| Crystal | System | Functional | Remark | Total electron-impact ionization cross section at 100 eV [Å²] | Total electron-impact ionization cross section at 200 eV [Å²] | Total electron-impact ionization cross section at 500 eV [Å²] | Total electron-impact ionization cross section at 1000 eV [Å²] |
|---|---|---|---|---|---|---|---|
| gaseous AlOCl | name: chlorooxoaluminium | binary-encounter-Bethe (BEB) theory on Hartree-Fock orbitals with an ωB97M-V threshold | not checked against measurements | 7.29 | 5.77 | 3.38 | 2.04 |